scalar-relativistic PBE0 run on O–K pair (neutral atoms, isolated), lowest electronic state found, relative to the separate atoms (remark: not checked against measurements) finished: interaction energy (1.4 Å apart) = 2.878 eV, interaction energy (1.5 Å apart) = 1.024 eV, interaction energy (1.6 Å apart) = -0.368 eV, interaction energy (1.8 Å apart) = -2.039 eV
scalar-relativistic Hartree-Fock run on Ti–Rh pair (neutral atoms, isolated), lowest electronic state found, relative to the separate atoms (remark: not checked against measurements) finished: interaction energy (1.2 Å apart) = 40.23 eV, interaction energy (1.3 Å apart) = 24.71 eV, interaction energy (1.4 Å apart) = 14.80 eV, interaction energy (1.5 Å apart) = 8.925 eV, interaction energy (1.6 Å apart) = 5.614 eV, interaction energy (1.8 Å apart) = 2.900 eV
scalar-relativistic PBE0 run on Cl–Ar pair (neutral atoms, isolated), lowest electronic state found, relative to the separate atoms (remark: not checked against measurements) finished: interaction energy (1.6 Å apart) = 9.042 eV, interaction energy (1.8 Å apart) = 4.416 eV, interaction energy (2 Å apart) = 2.058 eV, interaction energy (2.2 Å apart) = 0.907 eV, interaction energy (2.4 Å apart) = 0.375 eV, interaction energy (2.6 Å apart) = 0.143 eV
scalar-relativistic MP2 run on Mg–Rh pair (neutral atoms, isolated), lowest electronic state found, relative to the separate atoms (remark: not checked against measurements) finished: interaction energy (0.5 Å apart) = 1041.8 eV, interaction energy (0.6 Å apart) = 588.1 eV, interaction energy (0.7 Å apart) = 355.1 eV, interaction energy (0.8 Å apart) = 222.3 eV, interaction energy (0.9 Å apart) = 141.4 eV, interaction energy (1 Å apart) = 89.36 eV
scalar-relativistic r2SCAN run on Br–W pair (neutral atoms, isolated), lowest electronic state found, relative to the separate atoms (remark: not checked against measurements; lacks spin-orbit coupling, which matters here) finished: interaction energy (1.8 Å apart) = 2.897 eV, interaction energy (2 Å apart) = -1.593 eV, interaction energy (2.2 Å apart) = -3.300 eV
scalar-relativistic PBE0 run on an isolated pair of neutral Al and S atoms, lowest electronic state found, relative to the separate atoms (remark: not checked against measurements) finished: interaction energy (0.4 Å apart) = 1018.1 eV, interaction energy (0.45 Å apart) = 769.9 eV, interaction energy (0.5 Å apart) = 567.2 eV, interaction energy (0.6 Å apart) = 320.4 eV, interaction energy (0.7 Å apart) = 193.1 eV, interaction energy (0.8 Å apart) = 123.2 eV
scalar-relativistic LDA run on Ni–W pair (neutral atoms, isolated), lowest electronic state found, relative to the separate atoms (remark: not checked against measurements; lacks spin-orbit coupling, which matters here) finished: interaction energy (1 Å apart) = 132.0 eV, interaction energy (1.1 Å apart) = 77.00 eV, interaction energy (1.2 Å apart) = 44.20 eV, interaction energy (1.3 Å apart) = 24.57 eV, interaction energy (1.4 Å apart) = 12.80 eV, interaction energy (1.5 Å apart) = 5.654 eV
scalar-relativistic r2SCAN run on an isolated pair of neutral Cu and Os atoms, lowest electronic state found, relative to the separate atoms (remark: not checked against measurements) finished: interaction energy (0.35 Å apart) = 7748.8 eV, interaction energy (0.4 Å apart) = 5233.1 eV, interaction energy (0.45 Å apart) = 3663.3 eV, interaction energy (0.5 Å apart) = 2631.0 eV, interaction energy (0.6 Å apart) = 1395.9 eV, interaction energy (0.7 Å apart) = 753.9 eV
scalar-relativistic ωB97M-V run on Ga–Te pair (neutral atoms, isolated), lowest electronic state found, relative to the separate atoms (remark: not checked against measurements) finished: interaction energy (0.8 Å apart) = 469.6 eV, interaction energy (0.9 Å apart) = 285.8 eV, interaction energy (1 Å apart) = 175.6 eV, interaction energy (1.1 Å apart) = 110.1 eV, interaction energy (1.2 Å apart) = 70.34 eV, interaction energy (1.3 Å apart) = 45.37 eV
scalar-relativistic CCSD(T) run on Si–Cu pair (neutral atoms, isolated), lowest electronic state found, relative to the separate atoms (remark: not checked against measurements) finished: interaction energy (0.2 Å apart) = 7744.7 eV, interaction energy (0.25 Å apart) = 4890.1 eV, interaction energy (0.3 Å apart) = 3192.0 eV, interaction energy (0.35 Å apart) = 2163.2 eV, interaction energy (0.4 Å apart) = 1504.5 eV, interaction energy (0.45 Å apart) = 1075.3 eV
scalar-relativistic LDA run on Na–I pair (neutral atoms, isolated), lowest electronic state found, relative to the separate atoms (remark: not checked against measurements) finished: interaction energy (0.5 Å apart) = 1115.4 eV, interaction energy (0.6 Å apart) = 649.8 eV, interaction energy (0.7 Å apart) = 404.1 eV, interaction energy (0.8 Å apart) = 251.2 eV, interaction energy (0.9 Å apart) = 155.5 eV, interaction energy (1 Å apart) = 97.84 eV
scalar-relativistic CCSD(T) run on He–Zn pair (neutral atoms, isolated), lowest electronic state found, relative to the separate atoms (remark: not checked against measurements) finished: interaction energy (2 Å apart) = 0.671 eV, interaction energy (2.2 Å apart) = 0.401 eV, interaction energy (2.4 Å apart) = 0.234 eV, interaction energy (2.6 Å apart) = 0.133 eV, interaction energy (2.8 Å apart) = 0.073 eV, interaction energy (3 Å apart) = 0.038 eV
scalar-relativistic MP2 run on Be–Mo pair (neutral atoms, isolated), lowest electronic state found, relative to the separate atoms (remark: not checked against measurements) finished: interaction energy (1.4 Å apart) = 6.409 eV, interaction energy (1.5 Å apart) = 4.524 eV, interaction energy (1.6 Å apart) = 3.147 eV, interaction energy (1.8 Å apart) = 1.331 eV, interaction energy (2 Å apart) = 0.014 eV, interaction energy (2.2 Å apart) = -0.506 eV
scalar-relativistic r2SCAN run on an isolated pair of neutral Ne and As atoms, lowest electronic state found, relative to the separate atoms (remark: not checked against measurements) finished: interaction energy (1.6 Å apart) = 4.888 eV, interaction energy (1.8 Å apart) = 3.085 eV, interaction energy (2 Å apart) = 1.791 eV, interaction energy (2.2 Å apart) = 0.955 eV, interaction energy (2.4 Å apart) = 0.499 eV, interaction energy (2.6 Å apart) = 0.253 eV
scalar-relativistic PBE0 run on Na–Pd pair (neutral atoms, isolated), lowest electronic state found, relative to the separate atoms (remark: not checked against measurements) finished: interaction energy (1.8 Å apart) = 1.800 eV, interaction energy (2 Å apart) = 0.161 eV, interaction energy (2.2 Å apart) = -0.612 eV
scalar-relativistic MP2 run on Kr–Xe pair (neutral atoms, isolated), lowest electronic state found, relative to the separate atoms (remark: the same calculation in r2SCAN missed its lab check on noble gases' repulsion below 80 eV) finished: interaction energy (1.8 Å apart) = 21.11 eV, interaction energy (2 Å apart) = 12.16 eV, interaction energy (2.2 Å apart) = 6.880 eV, interaction energy (2.4 Å apart) = 3.812 eV, interaction energy (2.6 Å apart) = 2.059 eV, interaction energy (2.8 Å apart) = 1.078 eV
scalar-relativistic CCSD(T) run on H–W pair (neutral atoms, isolated), lowest electronic state found, relative to the separate atoms (remark: not checked against measurements; lacks spin-orbit coupling, which matters here; less sure, as one determinant describes the pair poorly) finished: interaction energy (0.45 Å apart) = 175.7 eV
scalar-relativistic PBE0 run on Ga–Ge pair (neutral atoms, isolated), lowest electronic state found, relative to the separate atoms (remark: not checked against measurements) finished: interaction energy (0.25 Å apart) = 10104.4 eV, interaction energy (0.3 Å apart) = 6667.8 eV, interaction energy (0.35 Å apart) = 4401.8 eV, interaction energy (0.4 Å apart) = 3004.7 eV, interaction energy (0.45 Å apart) = 2138.5 eV, interaction energy (0.5 Å apart) = 1564.7 eV
scalar-relativistic CCSD(T) run on Na–Ta pair (neutral atoms, isolated), lowest electronic state found, relative to the separate atoms (remark: not checked against measurements; lacks spin-orbit coupling, which matters here) finished: interaction energy (2 Å apart) = 2.210 eV, interaction energy (2.4 Å apart) = 0.062 eV, interaction energy (2.6 Å apart) = -0.339 eV
scalar-relativistic LDA run on Ne–In pair (neutral atoms, isolated), lowest electronic state found, relative to the separate atoms (remark: not checked against measurements) finished: interaction energy (1.1 Å apart) = 54.19 eV, interaction energy (1.2 Å apart) = 33.98 eV, interaction energy (1.3 Å apart) = 21.37 eV, interaction energy (1.4 Å apart) = 13.54 eV, interaction energy (1.5 Å apart) = 8.655 eV, interaction energy (1.6 Å apart) = 5.584 eV
scalar-relativistic PBE0 run on Y–Ir pair (neutral atoms, isolated), lowest electronic state found, relative to the separate atoms (remark: not checked against measurements; lacks spin-orbit coupling, which matters here) finished: interaction energy (1.8 Å apart) = -2.296 eV, interaction energy (2 Å apart) = -4.821 eV
scalar-relativistic LDA run on an isolated pair of neutral H and Lu atoms, lowest electronic state found, relative to the separate atoms (remark: not checked against measurements) finished: interaction energy (0.3 Å apart) = 484.5 eV, interaction energy (0.35 Å apart) = 330.1 eV, interaction energy (0.4 Å apart) = 233.3 eV, interaction energy (0.45 Å apart) = 168.9 eV, interaction energy (0.5 Å apart) = 124.1 eV, interaction energy (0.6 Å apart) = 69.42 eV
scalar-relativistic Hartree-Fock run on Ge–Sb pair (neutral atoms, isolated), lowest electronic state found, relative to the separate atoms (remark: not checked against measurements) finished: interaction energy (0.3 Å apart) = 9852.8 eV, interaction energy (0.35 Å apart) = 6648.1 eV, interaction energy (0.4 Å apart) = 4701.6 eV, interaction energy (0.45 Å apart) = 3318.7 eV, interaction energy (0.5 Å apart) = 2374.5 eV, interaction energy (0.6 Å apart) = 1321.1 eV
scalar-relativistic ωB97M-V run on an isolated pair of neutral Zn and Tl atoms, lowest electronic state found, relative to the separate atoms (remark: not checked against measurements; lacks spin-orbit coupling, which matters here) finished: interaction energy (1.1 Å apart) = 130.8 eV, interaction energy (1.2 Å apart) = 83.60 eV, interaction energy (1.3 Å apart) = 54.02 eV, interaction energy (1.4 Å apart) = 35.33 eV, interaction energy (1.5 Å apart) = 23.12 eV, interaction energy (1.6 Å apart) = 15.19 eV